Calculated properties

amorphous InGaZnO4 with 6.9 OH per nm², band of the bend of OH bonded to two Zn (mixed with the bend of OH bonded to Ga and In; the lower in wavenumber of 2 such; one mode per cell) at the reacting site before the step O-SiH2(NEt2)* + H2O → O-SiH2(OH)* + HNEt2 (earlier: SiH2(NEt2)2 binds at O-H and loses NEt2 as HNEt2), 1.2 nm² cell / r2SCAN+rVV10 (remark: not checked against measurements; one small patch, and a learned potential made the glass) / infrared intensity I_⊥ (per cell, field perpendicular to the surface plane): 0.9 km/mol
α-cristobalite SiO2(101) slab with 4.9 single Si–OH groups per square nanometer of surface, reaction O-Sc(C5H5)2* + H2O → O-Sc(C5H5)(OH)* + CpH (co-reactant's ligand exchange; following O-H* + ScCp3 → O-Sc(C5H5)2* + CpH; the grafted Sc is bonded to one O and one OH of the surface), 1.63 nm² cell / r2SCAN+rVV10 / saddle-point distance R(Sc···O) of the bond formed in the reaction: 2.06 Å / saddle-point distance R(H···O) of the bond formed in the reaction: 1.40 Å / saddle-point distance R(H···C) of the bond formed in the reaction: 1.27 Å / transition-state O-H bond length, shorter of the two bonds broken: 1.06 Å / interatomic O-H distance at the TS for the longer of two bonds that break: 1.39 Å / Sc-C distance at the transition state (a bond that the reaction breaks, shortest of 5): 2.57 Å
reaction Ti(CH3)2Cp2* → Ti(CH3)Cp2* + CH3* on Si-terminated C54-TiSi2(111) precovered with 7.7 CH3 per nm², 1.82 nm² cell / r2SCAN+rVV10//rev-vdW-DF2 (remark: the same calculation in rev-vdW-DF2 missed its lab check on clean surfaces' barriers; the surface itself rearranges) / E_a from the adsorbed reactant: 1.14 eV / transition-state energy relative to the gas-phase reactant: 0.52 eV / ΔE_TS relative to the clean surface (gas-phase reference for both): 1.14 eV
a-HfO2 with F coverage of 6.7 nm⁻², surface Hf atom (bonded to 3 O and 3 F, and to P of the adsorbate; 2.7 Å below the adsorbate-free surface's top heavy atom) beside intact adsorbed PH3, coverage 0.84 per nm² / HSE06 ΔSCF on r2SCAN+rVV10 geometries (remark: its lab check passed, but had no case like this; one small patch, and a learned potential made the glass; the surface is metastable, as it has a lower form; its calibration, in a metal, may not carry over; a bond of the surface opens; less sure for a transition metal in a compound) / binding energy E_b of the hafnium 4f7/2 level with respect to the vacuum level of the surface without adsorbates (calibrated to one measured line): 22.49 eV
In-Ga-Zn oxide (amorphous, 1:4:1 metal atomic ratio), random atom, defect-free / LAK ΔSCF on r2SCAN geometries (remark: not checked against measurements; a learned potential made the glass) / shift in In 3d core-electron binding energy (ΔCEBE) from the In average of the film without defects, maximum of 16 sites: 0.64 eV / 1-standard-deviation spread of the In 3d XPS chemical shift over 16 sites: 0.33 eV / average In 3d binding energy shift of the 6 In atoms coordinated by 5 O, with respect to the In average in the defect-free film: -0.01 eV / average In 3d binding energy shift of the 8 In atoms coordinated by 6 O, with respect to the In average in the defect-free film: -0.10 eV / ΔE_B(O 1s) relative to the O average in the defect-free film (mean of 64 sites): -0.05 eV / minimum ΔE_B(O 1s) over 64 sites, referenced to the mean for O in the defect-free film: -1.02 eV
AlN(0001) with 3/4 ML of F (1 ML = one per top-layer Al atom), surface F atom (bonded to Al, and to W of the adsorbate; level with the adsorbate-free surface's top heavy atom) beside intact adsorbed WF6, coverage 1.00 per nm² / PBEsol ΔSCF on r2SCAN+rVV10 geometries (remark: its lab check passed, but had no case like this; the slab has an unscreened polarization field; the slab's own field lowers the top's lines by roughly 0.55 eV against the substrate's; a bond of the surface opens) / binding energy E_b of the fluorine 1s level with respect to the vacuum level of the surface without adsorbates (calibrated to one measured line): 693.31 eV
β-silicon nitride, technetium dopant on a silicon site, net spin 2 μB at charge +1 and 1 μB at charge 0 / DD-r2SCAN / ΔQ (+1/0): 1.13 amu^½ Å / largest atom displacement on changing charge state, +1/0: 0.09 Å
diamond cubic silicon, defect pair of a substitutional nitrogen dopant and a substitutional sulfur dopant, charge 0, spin 1/2, about C3v symmetry, nucleus: Si with 4 Si at 2.35 to 2.38 Å, 3.8 Å from the atom with the most spin, mean of 6 alike / PBEsol on HSE06 geometries (remark: the cell is far too small for this state; sensitive to the k-mesh; the isotropic part lacks core polarization) / Fermi-contact hyperfine coupling a for silicon-29: -13.1 MHz / anisotropic part b of the silicon-29 hyperfine interaction (where A∥ = a + 2b): -0.56 MHz